Q: What does PBEsol give for Al4CuNi3 [P4/mmm, No. 123]?
A: The calculated band gap is 0.00 eV.

Q: What does PBE give for a free-standing 2D crystal of Cl6CrTi?
A: The largest single-site spin moment (m_max) is 2.957 Bohr magnetons.

Task: estimate the MACE-MPA-0 (machine-learned potential) result for PdRuSi2 [P21/m] (-1% biaxial strain in the (001) plane).
Answer: energy relative to the unstrained structure 2.579 meV atom⁻¹ and mean in-plane normal stress in the tension-positive convention -2.980 GPa

Q: What does PBEsol give for GeSi11 [P3m1, No. 156]?
A: The ΔE_f is 0.01 eV per atom.

Task: estimate the GFN1-xTB (tight binding) result for ordered Si0.125Ge0.875 [P3m1, No. 156] (remark: doubtful: the gap is so narrow that the bands may be crossed or inverted).
Answer: calculated E_g (direct) 0.101 eV

Q: What does SCAN give for CdZnS2 [P3m1]?
A: The mean atomic volume is 22.1 Å³ per atom.

Task: estimate the r2SCAN result for LaNbO8TaY [P2, No. 3].
Answer: mean atomic volume 13.0 Å³ per atom

Q: What does PBE+D3(BJ) give for Cl4CuGa [Cmmm, No. 65]?
A: The crystal density is 3.655 g cm⁻³, the mean nearest-neighbor separation is 2.396 Å, the lattice parameter a is 7.919 Å, the b is 8.854 Å, the unit-cell parameter c is 3.565 Å and the average distance from the Cl site to the atoms in its nearest-neighbour shell is 2.404 Å.

Task: estimate the PBEsol result for Fe3Mn [Pm-3m, No. 221] (remark: doubtful).
Answer: electronic density of states near the Fermi level (within about 0.2 eV) 1.578 states/eV per atom, mean Fermi speed 2.979 10⁵ m/s, isotropic shear modulus μ (Hill approximation) 174.6 GPa, VRH Young's modulus 443.1 GPa, second-order elastic constant C11 452.9 GPa and second-order elastic constant C12 252.4 GPa

Q: What does PBE give for ordered Zr0.5Ti0.5 [Pm-3m, No. 221] (at 5 GPa)?
A: The mean atomic volume is 19.0 Å³ per atom.

Q: What does LDA give for ordered WS1.5Se0.5 [Pmm2, No. 25] (remark: doubtful: it includes the strain energy of another functional's geometry)?
A: The relative energy E_rel (reference: Pmn21 ordering) is 1.437 meV atom⁻¹.

Task: estimate the r2SCAN result for a free-standing 2D crystal of AgBr4Sb.
Answer: ionisation energy 6.33 eV

Q: What does PBE give for AlZn [R-3m, No. 166] (+3% biaxial strain in the (0001) plane)?
A: The lowest ω_opt(Γ) (< 0 if imaginary) is 126.0 cm^-1.

Q: What does SevenNet-0 (machine-learned potential) give for BiCuSe2 [R3m, No. 160] (remark: without LO-TO splitting)?
A: The highest phonon wavenumber at q = 0 (without LO–TO splitting) is 169 cm^-1.

Task: estimate the LDA result for wurtzite CdS [P63mc].
Answer: bulk elastic modulus 67 GPa
When CdS (P63mc) is measured, the bulk modulus is 64.3 GPa.

Task: estimate the r2SCAN+D3(BJ) result for ordered In1.5Al0.5O3 [Cm, No. 8] (remark: doubtful: it includes the strain energy of another functional's geometry).
Answer: ΔE_f -2.10 eV per atom

Q: What does PBE+D3(BJ) give for InTe [Fm-3m, No. 225] (-3% uniaxial strain along [001]) (remark: without LO-TO splitting)?
A: The highest phonon wavenumber at q = 0 (without LO–TO splitting) is 124 cm^-1.

Q: What does HSE06@PBE give for BaPSe3 [P21/c] (+0.8% uniaxial strain along [001])?
A: The calculated E_g (direct) is 3.106 eV.

Task: estimate the rev-vdW-DF2 result for BInN2 [P3m1, No. 156] (remark: doubtful: it includes the strain energy of another functional's geometry).
Answer: ΔE_f 0.10 eV per atom

Task: estimate the HSE06 result for a free-standing 2D crystal of CdCl2 (-0.8% biaxial strain in its plane).
Answer: ionisation energy 8.82 eV

Q: What does PET-OMat-S (machine-learned potential) give for C2MoSi [P3m1, No. 156] (+2.4% biaxial strain in the (0001) plane, other dimensions held) (remark: without LO-TO splitting)?
A: The highest phonon wavenumber at q = 0 (without LO–TO splitting) is 719 cm^-1.

Q: What does HSEsol give for ScGeBi3Se7 [P3m1] (+3.6% shear strain between [0001] and [11-20])?
A: The calculated band gap is 1.05 eV.

Task: estimate the PBEsol result for CN3Nb2Ti2 [Pmmm, No. 47].
Answer: longest C–neighbour distance in the first coordination sphere 2.156 Å

Q: What does PBE give for ordered InGa0.5Al0.5O3 [P-6m2, No. 187] (+2.25% uniaxial strain along [0001])?
A: The mean atomic volume is 11.9 Å³ per atom.